{"compound": "Mo₃S₅Te", "space_group": "Cm, monoclinic", "method": "HSE06+D3(BJ)", "theoretical bandgap [eV]": 1.03}
{"compound": "4H-silicon carbide", "system": "+0.5% biaxial strain in the (10-10) plane", "method": "DFT-r2SCAN", "elastic strain energy [meV/atom]": 0.890, "half-trace of the in-plane stress tensor (compression negative) [GPa]": 2.843}
{"compound": "fluorite cadmium fluoride", "method": "PET-OMAD-S (machine-learned potential)", "K_0 [GPa]": 106, "lab value": "bulk modulus = 106 GPa"}
{"compound": "rock salt lead selenide", "space_group": "Fm3̄m, cubic", "system": "-0.5% biaxial strain in the (110) plane", "method": "rev-vdW-DF2", "elastic strain energy [meV/atom]": 0.483, "half-trace of the in-plane stress tensor (compression negative) [GPa]": -0.490}
{"compound": "CaYCuSe3", "space_group": "Cmcm", "method": "DFT-PBEsol", "remark": "doubtful", "mean clamped-ion dielectric constant": 8.454, "directionally averaged long-wavelength refractive index": 2.908}
{"compound": "ordered In₀.₄Ga₀.₄Al₀.₂Sb", "space_group": "R3m, rhombohedral", "method": "PET-OMat-S (machine-learned potential)", "remark": "without LO-TO splitting", "highest optical phonon frequency at Γ [1/cm]": 302}
{"compound": "ordered Sn₀.₈Ge₀.₂Te", "space_group": "I4, tetragonal", "method": "DFT-PBEsol", "lowest optical phonon frequency at Γ (imaginary shown as negative) [1/cm]": 30.53}
{"compound": "LiAlI₄ (lithium tetraiodoaluminate)", "space_group": "I4̄, tetragonal", "method": "DFT-r2SCAN", "lowest optical phonon frequency at Γ (imaginary shown as negative) [1/cm]": 31.11, "mean clamped-ion dielectric constant": 3.208, "directionally averaged long-wavelength refractive index": 1.791, "signed birefringence (n_ε − n_ω)": 0.024}